{"formula": "monoclinic Ba₂CdGa₂O₆", "sg": "C2/m, #12", "xc": "GGA-PBEsol", "remark": "doubtful", "hole effective mass (harmonic mean over directions) [m₀]": 1.287}
{"formula": "tetragonal CuAl₃As₂S₂", "sg": "P-4m2, #115", "xc": "TASK", "hole effective mass (harmonic mean over directions) [m₀]": 0.788}